First-principles data

Calculations on a neutral Cd vacancy (V$_{Cd}$) in ordered Cd$_{0.75}$Zn$_{0.25}$S [P$\bar{4}$3m] (supercell of 32 atoms) with WC (remark: doubtful: the moment doesn't fit the electron count, so bands are partly filled on this k-mesh) yield a net spin moment of the cell of 0.889 μB and a largest spin moment on one atom of 0.085 μB. Calculations on N substituting for O (site 3 of 4) in Sn3GeO8 [Pmmm] (1 in 16) with r2SCAN+rVV10 yield a net spin moment of the cell of 1 μB and a largest spin moment on one atom of 0.622 μB. With revPBE, we obtain for P incorporated on the Si sublattice (P$_{Si}$) (site 6 of 7) in Ge$_{5}$Si$_{7}$ [P3m1] (1 out of 21) (remark: doubtful) a net spin moment of the cell of 0.068 μB and a largest spin moment on one atom of 0.002 μB. With GGA-PBE, we obtain for a neutral Zn vacancy (V$_{Zn}$) (site 3 of 5) in Mg$_{2}$Zn$_{5}$O$_{7}$ [R3m] (supercell of 42 atoms) a net spin moment of the cell of 1.918 μB and a largest spin moment on one atom of 0.333 μB. With LDA, we obtain for N incorporated on the O sublattice (N$_{O}$) (4-fold site) in ordered Sn$_{0.5}$Si$_{0.5}$O$_{2}$ [Cmmm] (N doping level: 25%) a net spin moment of the cell of 0.999 μB and a largest spin moment on one atom of 0.308 μB. With LDA, we obtain for Ag substituting for Mn in MnBr2 [C2/m] (1 in 12) (remark: doubtful: the moment doesn't fit the electron count, so bands are partly filled on this k-mesh) a net spin moment of the cell of 5.016 μB and a largest spin moment on one atom of 4.518 μB. Calculations on C substituting for N in α-LiH2N [I-4] (25% C) with LDA yield a net spin moment of the cell of 1 μB and a largest spin moment on one atom of 0.256 μB. Calculations on Ni incorporated on the Li sublattice (Ni$_{Li}$) in Li$_{6}$CoCl$_{8}$ [I4/mmm] (1 out of 12) with GGA-PBE yield a net spin moment of the cell of 7 μB and a largest spin moment on one atom of 2.334 μB. With LDA, we obtain for a neutral Ge vacancy (V$_{Ge}$) (site 6 of 9) in ordered Ge$_{0.9}$Si$_{0.1}$ [Cm] (supercell of 30 atoms) (remark: doubtful) a net spin moment of the cell of 0.000 μB. With r2SCAN+D4, we obtain for C incorporated on the N sublattice (C$_{N}$) in SD-Li$_{2}$PNO$_{2}$ (C doping level: 25%) a net spin moment of the cell of 1 μB and a largest spin moment on one atom of 0.373 μB. Calculations on a neutral B vacancy in GaBN2 [P3m1] (36-atom cell) with TPSS (remark: doubtful: the moment doesn't fit the electron count, so bands are partly filled on this k-mesh) yield a net spin moment of the cell of 2.316 μB and a largest spin moment on one atom of 0.369 μB. With LDA, we obtain for O incorporated on the F sublattice (O$_{F}$) (site 2 of 3) in Li$_{6}$F$_{5}$Cl [P2/m] (1 out of 10) (remark: doubtful: it relaxed to a cell whose proportions differ from the given one's by over 8%) a net spin moment of the cell of 0.948 μB and a largest spin moment on one atom of 0.626 μB. Calculations on Pb incorporated on the In sublattice (Pb$_{In}$) in a sheet of InTe (indium(II) telluride) (Pb doping level: 5.56%) with GGA-PBE (remark: doubtful) yield a net spin moment of the cell of 0.500 μB and a largest spin moment on one atom of 0.066 μB. Calculations on Ta substituting for W (site 1 of 2) in SrCaW2O8 [I-4] (1 in 4) with revTPSS yield a net spin moment of the cell of 1 μB and a largest spin moment on one atom of 0.165 μB. With LDA, we obtain for Cd incorporated on the Al sublattice (Cd$_{Al}$) (site 2 of 2) in ScInAl$_{4}$N$_{6}$ [Cm] (Cd doping level: 25%) (remark: doubtful) a net spin moment of the cell of 0.354 μB and a largest spin moment on one atom of 0.093 μB. With GGA-PBEsol, we obtain for N incorporated on the O sublattice (N$_{O}$) (site 1 of 2) in HfZrSi$_{2}$O$_{8}$ [I$\bar{4}$m2] (N doping level: 4.17%) a net spin moment of the cell of 1 μB and a largest spin moment on one atom of 0.271 μB. With GGA-PBE, we obtain for O incorporated on the N sublattice (O$_{N}$) in Li$_{5}$NCl$_{2}$ [R$\bar{3}$m] (1 out of 4) (remark: doubtful) a net spin moment of the cell of 0.400 μB and a largest spin moment on one atom of 0.005 μB. Calculations on neutral H in an interstitial position (H$_{i}$) in wurtzite carborundum (supercell of 48 atoms) with GGA-PBE yield a net spin moment of the cell of 1 μB and a largest spin moment on one atom of 0.378 μB. Calculations on a neutral Al vacancy (next to 1 N and 3 O) in Al3NO3 [R-3m] (28-atom cell) with GGA-PBEsol yield a net spin moment of the cell of 3 μB. Calculations on As incorporated on the Se sublattice (As$_{Se}$) in Mg$_{6}$S$_{5}$Se [P3m1] (1 out of 4) with GGA-PBEsol (remark: doubtful: the moment doesn't fit the electron count, so bands are partly filled on this k-mesh) yield a net spin moment of the cell of 0.778 μB and a largest spin moment on one atom of 0.244 μB. Calculations on N incorporated on the O sublattice (N$_{O}$) (site 1 of 2) in BaZrO$_{3}$ (barium zirconium oxide) [I4/mcm] (1 out of 18) with LDA yield a net spin moment of the cell of 1 μB and a largest spin moment on one atom of 0.634 μB. Calculations on neutral S on the Sb site (S$_{Sb}$) in KSbS$_{2}$ [C2/c] (supercell of 32 atoms) with GGA-PBE yield a net spin moment of the cell of 0.999 μB and a largest spin moment on one atom of 0.267 μB. Calculations on a neutral Sn vacancy in SrSnO3 [Imma] (30-atom cell) with PBEsol+D3(BJ) yield a net spin moment of the cell of 4 μB and a largest spin moment on one atom of 0.493 μB. Calculations on Mn incorporated on the Sc sublattice (Mn$_{Sc}$) (site 3 of 3) in YScN$_{2}$ [P3m1] (1 out of 9) with BLYP (remark: doubtful: the moment doesn't fit the electron count, so bands are partly filled on this k-mesh) yield a net spin moment of the cell of 2.375 μB and a largest spin moment on one atom of 2.501 μB.